Computed values

Within PBEsol, a neutral hafnium-site vacancy (V_Hf) (6-fold site) in Hf3SnN2 (#194) (supercell of 36 atoms) is found to have a density of electronic states g(E) within roughly 0.4 eV on either side of the Fermi level of 0.312 states/eV per atom. A neutral tungsten-site vacancy (V_W) in WNi6Ga (#123) (supercell of 32 atoms) was studied in PBEsol, where its density of electronic states g(E) within roughly 0.4 eV on either side of the Fermi level equals 0.765 states/eV per atom. Lead incorporated on the hafnium sublattice (Pb_Hf) (site 1 of 3) in Hf5Zr2N7 (#139) (Pb doping level: 10%) was studied in PBEsol, where its density of electronic states g(E) within roughly 0.4 eV on either side of the Fermi level equals 0.308 states/eV per atom. Within LDA, zirconium incorporated on the gold sublattice (Zr_Au) in beta-Ti3Au (#223) (Zr doping level: 25%) is found to have a density of electronic states g(E) within roughly 0.4 eV on either side of the Fermi level of 1.222 states/eV per atom. Within PBEsol, lithium incorporated on the nickel sublattice (Li_Ni) (next to 12 Ni) in Ni3Fe (#123) (substituted fraction x = 1/24) is found to have a density of electronic states g(E) within roughly 0.4 eV on either side of the Fermi level of 1.167 states/eV per atom, a spin polarization ratio near the Fermi energy of -43.48 %, a net spin magnetization integrated over the cell of 33.94 μB and a maximum local spin moment of 2.611 μB. A neutral tungsten-site vacancy (V_W) in WPt5 (#155) (supercell of 24 atoms) was studied in PBEsol, where its density of electronic states g(E) within roughly 0.4 eV on either side of the Fermi level equals 0.908 states/eV per atom. Hf3MnN (#63) was studied in r2SCAN+rVV10, where its density of electronic states g(E) within roughly 0.4 eV on either side of the Fermi level equals 0.792 states/eV per atom. Within HSE06, palladium incorporated on the nickel sublattice (Pd_Ni) in Ir3Ni (#123) (substituted fraction x = 1/8) is found to have a density of electronic states g(E) within roughly 0.4 eV on either side of the Fermi level of 0.673 states/eV per atom. Within v2-sregTM, MgZr2Al (#139) is found to have a density of electronic states g(E) within roughly 0.4 eV on either side of the Fermi level of 0.861 states/eV per atom. Manganese incorporated on the tin sublattice (Mn_Sn) in α-tin monoxide (substituted fraction x = 1/16) was studied in HSE06, where its density of electronic states g(E) within roughly 0.4 eV on either side of the Fermi level equals 0.010 states/eV per atom, its net spin magnetization integrated over the cell equals 5 μB and its maximum local spin moment equals 4.298 μB. A neutral platinum-site vacancy (V_Pt) (site 1 of 3) in Pt5Sn (#65) (supercell of 36 atoms) was studied in HSE06, where its density of electronic states g(E) within roughly 0.4 eV on either side of the Fermi level equals 0.560 states/eV per atom. Mn3Co2IrSi6 (#12) was studied in PBEsol, where its density of electronic states g(E) within roughly 0.4 eV on either side of the Fermi level equals 0.425 states/eV per atom, its Hill-averaged shear modulus G_H equals 101.3 GPa, its aggregate Young's modulus Y (VRH) equals 267.5 GPa, its maximum phonon frequency at Γ (simulation cell) equals 400.9 cm^-1, its E_mix (ref. MnCoSi2 and MnIrSi2, both P4/mmm) equals 11.37 meV per atom and its isotropic Poisson ratio (VRH) equals 0.320.